Calculated properties

At the r²SCAN level, a dangling bond on an N atom bonded to three Ga, near the Al2SiO5–GaN(0001) interface (1.0 Å into the GaN from interface 2, the N face, (000-1), of GaN against Al2SiO5, total charge +1, reaction: N-H + H on an anion → bare N + H2) (remark: one path at one site in one model; more than one step, with one saddle converged; only H's modes are counted; not checked against measurements) shows a ZPE correction to Ea,fwd with ordinary hydrogen (protium) of -0.240 eV, a zero-point energy contribution to the forward reaction barrier for deuterium of -0.170 eV, a zero-point energy correction to the reverse barrier for hydrogen of -0.021 eV, a zero-point vibrational energy correction to the reverse activation barrier, deuterium isotope of -0.015 eV, a ZPE correction to ΔE_rxn with ordinary hydrogen (protium) of -0.219 eV and a ΔZPE of reaction for D of -0.155 eV.
At the r2SCAN+rVV10 level, the etch step (*N)HfF3 + HF(g) + H2O(g) → *NH + HfF4(g) + H2O(g) (HF breaking the last Hf-N back bond, with H2O as the proton's relay; once the site has reacted with 2 HF; Hf in place of the reacting Si atom; the site also has a dative bond to *NH2) on (0001) surface of β-Si3N4 terminated by NH2 (6.0 nm⁻²) and NH (6.0 nm⁻²) (simulation box with 1.50 nm² in-plane area) shows a ZPE correction to Ea (adsorbed state → TS) of 0.00 eV, a ZPE correction to ETS (referenced to the separated reactants) of 0.14 eV, a change in zero-point energy on co-adsorption of the two molecules before they react of 0.14 eV and a ZPE(separated products) − ZPE(separated reactants) of 0.05 eV.
At the HISS level, a regular O atom (as a self-trapping site) near the interface of amorphous HfO2 on amorphous InGaZn4O7 (distance to interface 2 = 2.3 Å, in a-InGaZn4O7, nearest neighbors 1 × Ga, 1 × In, 1 × Zn) (remark: one site in one model; shallow levels aren't counted; a stable charge may be missing) shows a most stable charge state over the full EF range of the a-InGaZn4O7 bandgap of 0.00 e.
At the r²SCAN level, (111) cleavage through a layer of substitutional Ag on Cu sites in Cu (copper) (Fm-3m) (Ag coverage 9.04 atoms nm⁻² or 1 per 2 primitive 1×1 cells, no net cell charge, cleavage through a 2.06 Å interlayer gap) (remark: not checked against measurements) shows a change in work of separation per Ag solute atom vs. the undoped crystal, without surface relaxation of -0.41 eV, an ideal cleavage strength (rigid separation) of 17.8 GPa and a relative change in maximum cleavage stress compared with the pristine crystal of -20.1 %.
According to HSE, the point defect Ca_In in wurtzite indium nitride (P63mc) (Δμi = 0 for all elements, relative to the elemental phases) (remark: an unsure finite-size correction; not checked against measurements) has a formation energy for EF in the middle of the band gap of 0.14 eV, a preferred defect charge q with the electron chemical potential at mid-gap of -1 e, a formation energy at the VBM for charge state 0 of 0.39 eV and a formation energy at the VBM for charge state -1 of 0.48 eV.
At the binary-encounter-Bethe (BEB) theory on G0W0 levels//ωB97X-D3(BJ) level, gaseous PH2Cl (name: chlorophosphine) (remark: not checked against measurements) shows a 100 eV total electron ionisation (EI) cross-section of 7.46 Å², a 200 eV total electron ionisation (EI) cross-section of 5.60 Å², a 500 eV total electron ionisation (EI) cross-section of 3.14 Å² and a 1000 eV total electron ionisation (EI) cross-section of 1.86 Å².
At the HSE level, the point defect P_Ge in α-quartz germanium dioxide (P3121) (total magnetic moment 1 μB for q = 0 and 0 μB for q = -1) (remark: one charge is never the lowest (negative U); such barriers missed their lab check, and real ones can be far lower) shows a ΔEb for electron capture, q = 0 (classical, from potential energy curves along the configuration coordinate) of 0.00 eV, an electron capture barrier from Marcus theory (initial charge state 0) of 0.00 eV, a classical activation energy for hole capture at charge -1, from the CC diagram of 2.45 eV and a Marcus barrier for valence-band hole capture by the -1 charge state of 1.78 eV.
According to r²SCAN, ZrN (zirconium nitride) (Fm-3m) (stretched along [221], otherwise unconstrained) (remark: not checked against measurements) has an engineering tensile strain at peak stress of 30 %.
At the LAK on r2SCAN geometries level, an O atom (bonded to 2 In and 2 Zn; 3.84 Å from the defect) at an O vacancy with one H 2.5 Å away (charge -1; as H on metal; the missing O was bonded to 4 In; the metals nearest to the vacant site are In at 1.9 Å, In at 2.0 Å, In at 2.0 Å, In at 2.4 Å and In at 3.7 Å) in amorphous InGaZnO_x (In/Ga/Zn molar ratio 4/1/1) (remark: such values missed their lab check; a learned potential made the glass; the structure isn't a minimum in HSE06; it may ionize in a larger cell; metals trap two of the electrons, and in HSE06 such forms are almost never as stable as charge +1; includes a lasting rearrangement of the glass) shows a C_Q (e²qQ/h) of ¹⁷O of 2.06 MHz.
According to rev-vdW-DF2, the reaction ZrHCl3* + H* → ZrCl3* + H2* on Al-terminated D023-ZrAl3(110) (remark: this method missed its lab check; a stray imaginary mode, so a lower structure may lie near; no saddle was found on the path) has an energy of the highest point on the proposed path relative to the reactants adsorbed separately of 1.05 eV.
At the LAK on r2SCAN geometries level, sulfur-doped InSb (F-43m) with a dopant concentration of 2.3×10²⁰ atoms/cm³ (1.56% of the antimony replaced) (periodically repeated neutral impurity, at the pure host's r2SCAN+rVV10 lattice constants, SOC not included) (remark: not checked against measurements) shows a no. of mobile electrons per dopant atom of 1.
According to r2SCAN ΔSCF on r2SCAN+rVV10 geometries, a C atom (bonded to H and 2 C) of intact adsorbed acetylacetone (enol) on hydroxylated α-Al2O3(0001) (5.1 terminal OH/nm², 5.1 bridging OH/nm²) (areal coverage of 0.73 per square nanometer) (remark: not checked against measurements; a bond of the surface opens) has a C 1s XPS chemical shift vs. C bonded to H and 2 C in the free acetylacetone (Hacac) molecule of 0.77 eV, an initial-state part of the C 1s shift (relative to C bonded to H and 2 C in gaseous Hacac) of 1.67 eV and a final-state (screening) part of the C 1s shift (relative to C bonded to H and 2 C in gaseous Hacac) of -0.90 eV.
At the RPBE//rev-vdW-DF2 level, adsorbed Mo(CH2CHCHCH2)3 on Mo(110) with preadsorbed NH at 9.1 per nm² (slab area 1.75 × 10⁻¹⁴ cm² per cell) (remark: the same calculation in rev-vdW-DF2 missed its lab check on clean surfaces; an adsorbed state may be short-lived; the layer has a lower arrangement that the search missed) shows an adsorbate binding energy (negative = attractive) of 0.66 eV.
According to r2SCAN ΔSCF on r2SCAN+rVV10 geometries, a C atom (bonded to 2 H, N and C; one of 4 alike) of intact adsorbed Zr(NEtMe)4 on bare (010) surface of NiSi (space group Pnma, b < a and b < c) (areal coverage of 0.44 per square nanometer) (remark: its lab check passed, but had no case like this; the thin slab distorts; the surface is metastable, as it has a lower form; partly dissociated, with a bond stretched by over 18%; a charge-transfer final state, so the main line may lie higher) has an EB(C 1s) (EF = 0, calibrated to one experimental line) of 286.08 eV.
According to DD-PBE0 on HSE06 geometries, a vacancy of O in rutile TiO2 (P42/mnm) (charge 0, spin 1, about C1 symmetry, nucleus: O with 3 Ti at 1.87 to 2.00 Å, 9.32 Å from the atom with the most spin) has an a_iso(¹⁷O) of 3.21 MHz, a ¹⁷O anisotropic HFCC A_aniso (A∥ = A_iso + 2A_aniso) of -1.56 MHz and a site spin magnetisation (Voronoi-cell integration) of 0.013 electrons.
At the LC-ωPBE-D3(BJ)/SMD//B3LYP-D4 level, the combined attack of H3PO4 and H3O⁺ on a Si(CH3)(OH)2-NHSiH3 cluster representing SiCN with Si–N bond rupture in aqueous medium (1 M pre-complexed etchant, +3 explicit H2O, associative route) (remark: this method missed its lab check; in ωB97M-V/SMD it lies below a neighboring minimum, so is no barrier from that side) shows a Gibbs energy at 25 °C of the second transition state, where the silicon–nitrogen bond breaks, referenced to infinitely separated reactants of 13.5 kJ mol⁻¹.
According to r²SCAN, interstitial B diffusion in Au (gold) (Fm-3m) (at the highest-energy saddle point for 3D diffusion, B coordinated by 4 Au) has a d_min(B-Au) of 2.05 Å, a B offset from the nearest ideal Au position of 1.69 Å and a boron hopping distance of 1.74 Å.
At the transition-state theory on HSE06-D3(BJ)//r2SCAN+rVV10 level, the ligand transfer F* + PCl3 → Cl* + PFCl2, which hands Cl to a top Hf atom (originally bonded to 5 F and 3 O) on fluorinated monoclinic HfO2(-111), with 18.3 F per nm² (1.31 nm² cell) (remark: r2SCAN+rVV10 missed its lab check on barriers; a lower path may exist; the starting site has a lower form; the surface is metastable, as it has a lower form) shows a log10(rate/s⁻¹) per free site, from the gas at 1 Torr and 150 °C of -12.3, a log10(rate/s⁻¹) per free site, from the gas at 1 Torr and 250 °C of -9.9, a log10(rate/s⁻¹) per free site, from the gas at 1 Torr and 350 °C of -8.2, a log10 of the first-order rate constant in s⁻¹ for reaction of the adsorbed reactant at 150 °C of -7.8, a log10 of the first-order rate constant in s⁻¹ for reaction of the adsorbed reactant at 250 °C of -4.0 and a log10 of the first-order rate constant in s⁻¹ for reaction of the adsorbed reactant at 350 °C of -1.4.
At the RPBE//rev-vdW-DF2 level, SiHCl3* → SiCl3* + H* on Si-terminated NbSi2(10-12) with 13.7 Si/nm² preadsorbed (slab area 1.53 × 10⁻¹⁴ cm² per cell) (remark: the layer has a lower arrangement that the search missed; the surface itself rearranges) shows a saddle-point energy with respect to the gaseous reactant of 1.05 eV.
At the RPBE//rev-vdW-DF2 level, the reaction PtF6* → PtF5* + F* on Si-terminated PtSi(011) (axes b < a < c) precovered with 5.1 F per nm² (slab area 1.58 × 10⁻¹⁴ cm² per cell) (remark: the barrier may be too high, as the path starts above the reactants' lowest state; the surface itself rearranges; the layer rearranges into a higher form than its reference, and a lower one may exist; a lower path, on which other bonds change too, may exist; further bonds break past the saddle) shows a transition-state energy relative to that on the clean surface, both referenced to the gas phase of 3.23 eV.
According to DD-PBE0 on HSE06 geometries, Ca on Zr's site next to Ti on Zr's site in monoclinic ZrO2 (P21/c) (charge -1, spin 1/2, about C1 symmetry, nucleus: Ca with 7 O at 2.20 to 2.56 Å, part of the defect, 4.54 Å from the atom with the most spin) (remark: this charge is never the stable one) has a ⁴³Ca quadrupolar coupling constant CQ of -4.67 MHz and a site spin magnetisation (Voronoi-cell integration) of 0.006 electrons.
According to r²SCAN, Re migration by the interstitial mechanism in TiC (Fm-3m) has a q_Bader(Re) at the transition state of 0.69 e, a transition-state rhenium magnetic moment of 0 μB, a relaxation volume at the saddle point of 28.3 Å^3, a closest Re-C contact in the saddle-point configuration of 1.90 Å and a closest Re-Ti contact in the saddle-point configuration of 2.19 Å.
At the r2SCAN+rVV10 level, the etch step (*Ge)2(*GeH)GeH + HF(g) + H2O(g) → (*Ge)2GeHF + *GeH2 + H2O(g) (HF breaking the Ge-Ge dimer bond, with H2O as the proton's relay) on (2×1) Ge(100) with one hydrogen atom chemisorbed on each atom of the surface dimers (simulation box with 1.28 nm² in-plane area) shows a ZPE correction to Ea (adsorbed state → TS) of -0.07 eV and a change in zero-point energy on co-adsorption of the two molecules before they react of 0.16 eV.
At the r²SCAN level, an O atom (bonded to 1 In and 2 Ga at 1.82 to 2.18 Å) in amorphous InGaZnO_x (In/Ga/Zn molar ratio 1/2/1) (quenched sample no. 5, free of defects) (remark: such values missed their lab check; a learned potential made the glass) shows a C_Q (e²qQ/h) of ¹⁷O of 5.15 MHz and a ηQ of 0.37.
According to r2SCAN+rVV10, an O dangling bond (backed by one Hf) with added H near the interface of amorphous HfO2 on monolayer MoS2 (2.0 Å into the amorphous HfO2 from interface 1) (remark: one site in one model; a lower structure may be missing; not checked against measurements) has a detachment energy of hydrogen as a free atom, with the charge state staying at 0 of 5.06 eV, a passivation energy relative to a free H atom (positive for binding), EF at the valence-band edge of monolayer MoS2 of 4.78 eV, a H binding energy vs. the free atom, positive when bound, EF at the 1L-MoS2 mid-gap of 4.77 eV and an Eb relative to an isolated H atom (positive if bound), EF at the conduction-band minimum of monolayer MoS2 of 3.90 eV.
At the r2SCAN+rVV10 with HSE06 band edges level, Mn on Ge's site in cristobalite-like GeSe2 (I-42d) (in the growth that favours it most, with chemical potentials relative to the elements of -1.79 eV for Mn and -0.51 eV for Ge) (remark: not checked against measurements) shows a formation energy at the VBM for charge state +1 of 1.13 eV, a formation energy at the VBM for charge state 0 of 1.42 eV, a formation energy at the VBM for charge state -1 of 2.20 eV, a formation energy at the VBM for charge state -2 of 3.76 eV, a formation energy at the VBM for charge state -3 of 6.42 eV and a formation energy for EF in the middle of the band gap of 1.01 eV.
At the r2SCAN+rVV10 level, a 6-atom cobalt cluster supported on the bare (10-10) surface of wurtzite ZnO (most stable three-dimensional or standing geometry) shows a d_min(Co-Co) in the cluster of 2.23 Å, a closest contact with a surface O atom of 1.90 Å, a Bader charge transfer from the cluster to the support (positive when the cluster loses electrons) of 1.05 e, a Hirshfeld-partitioned net spin moment on the supported cluster of 13.1 μB and an E_adh (vs. isolated cluster at its as-adsorbed geometry, positive if bound) of 7.03 eV.
At the HSE level, a Si_Hf-Vac_O pair in ordered Hf0.5Zr0.5O2 (Pc) (O site, 2 Hf + 1 Zr neighbours at a mean 2.11 Å, net moment 0 μB at charge 0 and 1 μB at charge -1, metastable form at charge -1) (remark: it has rearranged away from the named sites; from an extrapolated curve; such barriers missed their lab check, and real ones can be far lower) shows a ΔEb for electron capture, q = 0 (classical, from potential energy curves along the configuration coordinate) of 0.02 eV and an electron capture barrier from Marcus theory (initial charge state 0) of 0.03 eV.
According to r2SCAN+rVV10, monoclinic P21/c HfO2 co-doped with Sr (3.12%) and Ta (6.25%) on the cation sublattice (unstressed, disorder represented by a single Hf29Ta2SrO64 quasirandom cell) has a mass density of 10.040 g/cm³ and an effective polar vibrational mode frequency of 339 cm-1.
At the HSE06 ΔSCF level, an added F atom (bonded to 1 Si at 1.61 Å; 0.3 Å into the amorphous SiO2 from the interface) at a Si dangling bond (backed by two Si and one Ge) with added F (charge 0; 0.3 Å into the Si0.75Ge0.25 from the interface) in a stack of Si0.75Ge0.25(110)/SiO2 heterostructure with the Si0.75Ge0.25 epitaxially strained to Si (remark: atoms' shifts narrowly missed their lab check; one small model of the interface) shows a F 1s core-level energy below the Si0.75Ge0.25 valence band maximum, with one-point calibration to experiment of 684.83 eV.
According to transition-state theory on HSE06-D3(BJ)//r2SCAN+rVV10, the etch step (*Si)SiBr3 + Br(g) → *Si• + SiBr4(g) (Br• breaking the last Si-Si back bond; once the site has reacted with 2 HBr) on Si(111), with one H on each top Si atom (1.15 nm² cell) (remark: this method missed its lab check on barriers; its electronic state is in doubt; semilocal DFT tends to lower or remove radicals' barriers; the path was followed in a higher electronic state) has a log10 of the first-order rate constant in s⁻¹ for reaction of the adsorbed reactant at 25 °C of -1.4, a log10 of the first-order rate constant in s⁻¹ for reaction of the adsorbed reactant at 250 °C of 4.6 and a log10 of the first-order rate constant in s⁻¹ for reaction of the adsorbed reactant at 600 °C of 7.8.
According to r²SCAN, an In atom (bonded to 4 O; 3.94 Å from the defect) at an O vacancy holding one H (charge +1; as H on metal; the missing O was bonded to 1 In and 3 Zn; nearest metals Zn at 1.8 Å, Zn at 2.0 Å, In at 2.4 Å, Zn at 2.5 Å and Zn at 3.0 Å) in a-InZnO (In:Zn = 1:3) (remark: not checked against measurements; a learned potential made the glass; without the cell's charged background, about 0.2 eV higher per unit of positive charge; with the core hole its sign may differ) has an initial-state ΔBE(In 1s) vs. the In mean in the defect-free film of 0.28 eV and an initial-state chemical shift of the In 1s XPS binding energy from the same atom's defect-free value of 0.06 eV.